DFT results

Crystal; Space group; Case; Functional; Remark; Result
amorphous In-Ga-O with In:Ga = 3:1; -; In atom (bonded to 6 O at 2.09 to 2.25 Å) (the higher in coupling of 2 such), pristine structure from quench run 6; LAK on r²SCAN geometries; "such values missed their lab check, which had only other elements; a learned potential made the glass"; C_Q(¹¹⁵In) 144 MHz
clean Pt(111); -; ordered monolayer of the alkyne C14H26 (R-C≡CH → RCC* + ½ H2, R = dodecyl); BEEF-vdW on rev-vdW-DF2 geometries; "not checked against measurements; a small difference, which magnifies errors"; "differential reaction energy per molecule from 3.75 to 4.28 molecules/nm² (negative = favorable) -0.4 eV; differential reaction energy per molecule from 4.28 to 5.00 molecules/nm² (negative = favorable) 0.0 eV"
Ge(110):H with one H per top Ge; -; etch step (*Ge)(*GeH)2GeF + F(g) → (*GeH)2GeF2 + *Ge• (F• breaking the Ge-Ge back bond), 1.36 nm^2 surface supercell; r²SCAN+rVV10; not checked against measurements; reaction energy from the separated reactants to the product -3.06 eV
cubic scandium sesquioxide; Ia3̄; magnesium at the scandium position, 6-fold O-coordinated Sc site, mean distance 2.12 Å, total magnetic moment 1 μB for q = 0 and 0 μB for q = -1, metastable configuration for q = 0; DD-r²SCAN; "the same atoms are lower as another defect; the host itself traps this carrier about as well"; "transition level ε(0/−1) measured from the VBM 1.16 eV; transition level ε(0/−1) measured down from the CBM 5.55 eV"
Al(N(CH₃)₂)Br(ads) → Al(N(CH₃)₂)(ads) + Br(ads) on D0₂₃ ZrAl₃(110) (Al-terminated); -; -; rev-vdW-DF2; -; "breaking Al-Br bond distance at the TS 3.46 angstrom; magnitude of the imaginary frequency at the transition state in the rigid-slab approximation 47 cm^-1; q_Bader(ads) at the TS -1.21 e; ZPE correction to Ea,fwd -0.02 eV"
α-cristobalite SiO₂(101) slab bearing 4.9 single silanols (≡Si-OH) per square nanometer of surface; -; "band of the Si-O stretch of O bonded to Si and Y (the lower in wavenumber of 2 such; one mode per cell) at the reacting site before the step Y-O-H* + HfCl4 → Y-O-HfCl3* + HCl (earlier: YCp3 binds at O-H and loses Cp as CpH, then H2O replaces the grafted group's Cp with OH, releasing CpH (twice)), supercell cross-section 1.6 nm²"; PBEsol; one OH had gained or lost an atom beforehand, which the equation doesn't show; mean bond length ⟨r⟩ of the stretching bonds 1.598 angstrom
4H-carborundum; P6₃mc; magnesium at the silicon position, 4H polytype, charge -1, spin 1/2, on the quasi-cubic site of Si, about Cs symmetry, nucleus: C with 4 Si at 1.87 to 1.90 Å, 6.4 Å from the atom with the most spin, mean of 2 alike; HSE06; -; "A(¹³C) principal value (smallest in magnitude) -0.55 MHz; intermediate-magnitude principal value of the ¹³C hyperfine tensor -0.56 MHz; largest-magnitude principal value of the ¹³C hyperfine tensor 7.34 MHz; core polarisation term of the ¹³C isotropic HFCC -2.96 MHz"
corundum (aluminum(III) oxide); -; pair made of lanthanum at the aluminum position and carbon at the aluminum position, charge -2, spin 1/2, about C1 symmetry, nucleus: Al with 6 O at 1.78 to 2.05 Å, 2.8 Å from the atom with the most spin; HSE06; the isotropic part lacks core polarization; "²⁷Al Fermi contact coupling A_iso 35.6 MHz; ²⁷Al anisotropic hyperfine constant b (A∥ = a + 2b) 2.89 MHz"
normal Si-N bond in the near-interface region of the Si₃N₄/Si(001) stack; -; 1.7 Å into the amorphous Si3N4 from interface 2, total charge 0, reaction: among the atoms of Si-N + H2, a step that breaks H-H and forms Si-H and N-H; HSE06; "one path at one site in one model; a more direct path may be much lower; not checked against measurements"; "energy barrier from the initial state to the transition state 2.43 eV; energy of the transition state relative to the final state 1.17 eV"
amorphous HfO2 on monolayer WS2; -; "O atom (bonded to 3 Hf at 2.11 to 2.18 Å; 2.3 Å from the defect's centre; 6.3 Å into the amorphous HfO2 from the other interface) at an O vacancy (charge +2; 6.2 Å into the amorphous HfO2 from the interface) in a stack"; PBEsol ΔSCF on HSE06+D3(BJ) geometries; "atoms' shifts narrowly missed their lab check; one small model of the interface; includes a wider rearrangement of the stack"; "O 1s CLS vs. mean BE inside defect-free a-HfO₂ -0.12 eV; initial-state (IS) core-level shift ΔEIS of O 1s, with the mean binding energy inside the defect-free amorphous HfO₂ taken as zero 0.00 eV; core-hole relaxation contribution to the O 1s chemical shift vs. the defect-free a-HfO₂ interior average -0.12 eV"
heavily C-doped InAlP₂ (P-4m2) with 6.25% substitution on the In sublattice (6.8×10²⁰ cm⁻³); -; ordered alloy, charge-neutral dopants repeated periodically, cell at the pristine-host r2SCAN lattice, dopant site symmetry m (Cs), spin-orbit omitted; TASK on r²SCAN geometries; "not checked against measurements; another form is close in energy, and other methods may prefer it"; "ΔE_VBM (doped − undoped, lowest sublevel, maj. spin) -0.023 eV; spectral weight (SW) of the lowest-energy majority-spin level arising from VBM splitting 45 %; shift due to doping of the second-lowest majority-spin level arising from the splitting of the valence band maximum (VBM) 0.120 eV; spectral weight of the second-lowest majority-spin level derived from the valence-band edge 30 %; shift on doping of the third-lowest level into which the valence band edge splits, majority spin 0.566 eV; percentage spectral weight of the third-lowest split VBM level, majority-spin channel 8 %"
amorphous indium gallium zinc oxide with an atomic ratio of In:Ga:Zn = 2:1:2; -; "O atom (of those within 4 Å) whose 1s level changes most at an O vacancy holding one H (charge -1; with two electrons trapped on metals)"; LAK on r²SCAN geometries; "such values missed their lab check; a learned potential made the glass; most sites may ionize in a larger cell; some sites aren't minima in HSE06; some sites include a lasting rearrangement of the glass; most sites are probably less stable than at charge +1"; "¹⁷O NMR quadrupolar coupling magnitude abs(C_Q), averaged over 25 sites 3.28 MHz; lowest absolute value of C_Q(¹⁷O) across 25 sites 1.53 MHz; largest absolute ¹⁷O NQCC (C_Q) of 25 oxygen sites 5.95 MHz; 1σ width of the distribution of oxygen-17 quadrupolar coupling (C_Q) magnitudes over 25 sites 1.10 MHz; absolute value of C_Q(¹⁷O), averaged over the 3 sites with 3 In + 1 Zn coordination 1.93 MHz; ¹⁷O NQCC magnitude abs(C_Q), averaged over the 3 sites where it is bonded to 1 In, 1 Ga and 1 Zn 4.24 MHz"
Zn₇MgSe₈; F4̄3m; antimony at the selenium position, ordered alloy, 16e site, 4 Zn neighbours at a mean 2.47 Å; HSE06; not checked against measurements; "no-phonon line energy for electron trapping by the defect in charge state 0 1.39 eV; Franck–Condon shift for electron capture at charge 0 0.45 eV; mean phonon energy ħω for electron capture at q = 0 23 meV; lower bound on the Huang–Rhys factor S for electron capture in charge state 0 19.4; configuration-coordinate crossing-point barrier for electron capture by the 0 charge state 0.50 eV; vertical emission energy for radiative electron capture by the 0 state 0.94 eV"
gaseous Nb(O)HEt2; -; name: diethylhydridooxoniobium; ωB97M-V//ωB97X-D3(BJ); -; cation relaxation energy (E_rearranged − E_neutral geometry) -2.00 eV
hafnium zirconate; Pc; pair made of yttrium at the zirconium position and yttrium at the hafnium position, polar orthorhombic phase, Hf and Zr in alternate (001) planes, charge -1, spin 1/2, about C1 symmetry, nucleus: O with 2 Hf at 2.12 to 2.16 Å, 1 O at 2.36 Å and 1 Y at 2.38 Å, with the most spin; HSE06; this charge is never the stable one; Np↑ − Np↓ in the atom's PAW sphere 0.553 electrons
clean β-Si₃N₄(0001) slab; -; "surface Si atom (bonded to 3 N, and to Cl of the adsorbate; 0.3 Å below the adsorbate-free surface's top heavy atom) beside the adsorbed product of the step SiCl3* → SiCl2* + Cl* (earlier: Si2Cl6 dissociates at its bond to SiCl3; SiCl3 = trichlorosilyl), surface coverage 0.67 nm⁻²"; PBEsol ΔSCF on r²SCAN+rVV10 geometries; "its lab check passed, but had no case like this; the surface is metastable, as it has a lower form; the product may have lower forms"; "Si 2p3/2 core ionization energy (relative to the vacuum level of the surface with no adsorbate, calibrated using one experimental peak) 107.08 eV; XPS chemical shift of Si 2p3/2 from the substrate component 0.36 eV"
antipolar Pbca-Hf₀.₇₅Zr₀.₂₅O₂ with 3.12% of the host cations replaced by titanium; -; fully relaxed Hf₂₃Zr₈TiO₆₄ supercell, one special quasi-random structure; HSE06 on r²SCAN+rVV10 geometries; not checked against measurements; relative energy (polar Pca2_1 phase = 0) -10.7 meV per formula unit
gaseous CoCp(PMe3); -; name: (cyclopentadienyl)(trimethylphosphine)cobalt; PBE0-D3(BJ)//ωB97X-D3(BJ); not checked against measurements; "vertical ionization energy 5.88 eV; ionization energy (adiabatic) 5.71 eV"
amorphous In-Ga-Zn oxide (In:Ga:Zn = 1:1:4); -; "O atom (bonded to 2 Ga and 1 Zn; 2.69 Å from the defect) at an O vacancy (charge 0; the missing O was bonded to 2 Ga and 2 Zn; nearest metals Ga at 1.5 Å, Ga at 1.6 Å, Zn at 2.5 Å, Zn at 2.8 Å and Zn at 3.3 Å)"; HSE06 on r²SCAN geometries; "such values missed their lab check; a learned potential made the glass; includes a lasting rearrangement of the glass"; ¹⁷O C_Q 6.02 MHz
monoclinic hafnium(IV) oxide; P2₁/c; pair made of strontium at the hafnium position and niobium at the hafnium position, charge 0, spin 1/2, about C1 symmetry, nucleus: Hf with 7 O at 2.02 to 2.46 Å, 2.03 Å from the atom with the most spin; HSE06; this charge is never the stable one; "net spin within the atom's Voronoi cell -0.016 electrons; Ns↑ − Ns↓ in the atom's PAW sphere -0.001 electrons; Np↑ − Np↓ in the atom's PAW sphere -0.001 electrons; integrated d spin density inside the atomic PAW sphere -0.015 electrons"
clean Cu(110); -; ordered monolayer of the phosphonic acid C12H27O3P (R-PO(OH)2 → RPO3H* + ½ H2, R = dodecyl), coverage 4.46 molecules nm⁻², 2 per surface cell; BEEF-vdW on rev-vdW-DF2 geometries; "not checked against measurements; a thicker slab binds a little more weakly"; energy of reaction per attached molecule starting from the unfunctionalised substrate and the gas (negative if downhill) -2.09 eV
reaction Ru(cymene)(chd)* + O* → Ru(cyclo[C(CH(CH3)2)CHCHC(CH2)CHCH])(chd)* + OH* on Ru(0001) precovered with 5.0 O per nm²; -; 1.59 nm² cell, chd: 1,3-cyclohexadiene, cymene: p-cymene; RPBE//rev-vdW-DF2; -; activation energy Ea (reference: reactants adsorbed separately) 2.28 eV
initially bare Ir(100), after adsorbing 3.4 F per nm²; -; 1.18 nm² cell; r²SCAN+rVV10; this method missed its lab check on level shifts; "work function Φ 6.06 eV; work-function difference, modified minus unmodified surface 0.33 eV"
gas-phase abstraction by O from Rh(N,N'-dimethylacetamidinate)(CO)₂, giving Rh(CH₃NC(CH₃)NCH₂)(CO)₂ + OH; -; Me-amd: N,N'-dimethylacetamidinate; PW6B95-D3(BJ)//ωB97X-D3(BJ); the same calculation in ωB97M-V missed its lab check on transition metals' reaction enthalpies; enthalpy change of the reaction at 298 K -76.7 kJ/mol
zircon (ZrSiO₄); -; pair made of hydrogen at an interstitial site and lanthanum at the zirconium position, charge 0, C1 symmetry, local vibrational mode: the highest of 4, mainly a stretch of O-H; r²SCAN; rough, as the stretch pulls hard on its neighbours; "harm. freq. 3265 cm^-1; vibrational wavenumber in the harmonic approximation using a cell with 96 sites and a single k point 3157 cm^-1; harmonic vibrational frequency of the deuterated defect (H → D) 2378 cm^-1; ¹⁸O-labelled mode wavenumber in the harmonic approximation (label replacing one ¹⁶O at 0.99 Å from the H of the defect) 3255 cm^-1"
a bilayer of GaSe-type GaInSe2 (Se-Ga-In-Se from the bottom) on SnSe2 in AbC AccA stacking; -; sites lettered from the bottom, anions in capitals, strained to a common lattice; LDA; not checked against measurements; "interlayer distance between facing atomic planes 2.949 angstrom; potential step (top vacuum minus bottom vacuum) -119.7 mV; interlayer shear phonon frequency with the layers treated as rigid 15.3 cm^-1; rigid-layer compressional mode frequency 27.5 cm^-1"
hafnium(IV) silicate; I4₁/amd; pair made of yttrium at the hafnium position and titanium at the hafnium position, charge 0, spin 1/2, about C1 symmetry, nucleus: Y with 8 O at 2.20 to 2.43 Å, part of the defect, 2.33 Å from the atom with the most spin; PBEsol on HSE06 geometries; -; net spin within the atom's Voronoi cell 0.000 electrons
rutile tin(IV) oxide; P4₂/mnm; osmium at the tin position, μ_tot(q = +3) = 1 μB, μ_tot(q = +2) = 0 μB; HSE06; -; "generalised configuration coordinate offset ΔQ between the +3 and +2 charge states 2.06 amu^½ Å; largest single-atom relaxation between charge states +3 and +2 0.08 angstrom"
aqueous cleavage of the Si-Si bond of SiF3-SiH2PH2 (a cluster model of phosphorus-doped silicon) by F⁻; -; microsolvated by 3 extra waters, 1 mol/L etchant, associative route; r²SCAN-D4/SMD//B3LYP-D4; this method missed its lab check; "G(first intermediate, adduct) − G(separated reactants) at 25 °C -23.9 kJ/mol; Gibbs free energy of TS2 (Si–O bond formation) relative to the separated reactants at 25 °C -6.4 kJ/mol; G(INT2, adduct) − G(separated reactants) at 25 °C -9.4 kJ/mol; Gibbs energy of the third transition state relative to the separated reactants (Si-Si breaks and 2 H transfers, 25 °C) 37.5 kJ/mol; ΔGPC relative to isolated reactants (T = 25 °C) -132.6 kJ/mol"
Si2H6 adsorbed on Si-terminated IrSi(011) (axes b < a < c) precovered with 2.5 CH2CHCH2 per nm²; -; cell cross-section 1.57 nm^2; RPBE//rev-vdW-DF2; "the same calculation in rev-vdW-DF2 missed its lab check on clean surfaces; it may split as it lands"; binding energy to the surface (negative if bound) 0.26 eV
amorphous Ga-Zn-O with Ga:Zn = 2:1; -; O atom (bonded to 2 Ga and 1 Zn at 1.85 to 2.00 Å) (the higher in coupling of 2 such), pristine structure from quench run 8; LAK on r²SCAN geometries; "such values missed their lab check; a learned potential made the glass"; ¹⁷O C_Q 5.46 MHz
hydroxyl-terminated beta-Ga₂O₃ (010) surface carrying 5.8 OH/nm² at terminal sites and 5.8 OH/nm² at bridging sites; -; "C atom (in C2H3O2; bonded to 2 O and C) of the adsorbed product of the step OH* + AcOH → OAc* + H2O, surface coverage 0.73 nm⁻²"; r²SCAN+rVV10; the product may have lower forms; "smallest bonded C–O distance 1.26 angstrom; longest C–O bond length 1.29 angstrom; bonded C–C distance 1.49 angstrom; z − z(top heavy atom of the adsorbate-free surface) 0.5 angstrom"